{"compound": "Au2SbSe", "space_group": "R-3m", "method": "r2SCAN meta-GGA", "ε2 at 3 eV excluding the intraband (Drude) term": 12, "ε2 at 5 eV excluding the intraband (Drude) term": 4.9}
{"compound": "Y2CoAl", "space_group": "P4/mmm", "method": "r2SCAN meta-GGA", "ε2 at 0.5 eV excluding the intraband (Drude) term": 23, "ε2 at 0.75 eV excluding the intraband (Drude) term": 39, "ε2 at 1 eV excluding the intraband (Drude) term": 24, "ε2 at 1.25 eV excluding the intraband (Drude) term": 14, "ε2 at 1.5 eV excluding the intraband (Drude) term": 16, "ε2 at 2 eV excluding the intraband (Drude) term": 21}
{"compound": "Mn2PdTe6", "space_group": "P-31m", "method": "r²SCAN+rVV10", "remark": "metallic, and in good metals electrons carry most of the heat", "Pugh's ratio B/G": 2.37, "longitudinal elastic wave velocity (vl) [km s⁻¹]": 3.01, "transverse acoustic velocity [km s⁻¹]": 1.56, "Debye sound velocity vD [km s⁻¹]": 1.75, "Debye characteristic temperature [K]": 177, "minimal lattice thermal conductivity (k_min) [W/(m·K)]": 0.39}
{"compound": "Mn3RuN", "space_group": "Pmmm", "method": "r2SCAN meta-GGA", "incompressibility [GPa]": 147}